compound & space group & functional & calculated energy of the lowest unoccupied state relative to the highest occupied state [eV] \\
\hline
In4P3As & Pm & DFT-PBE & 0.181 \\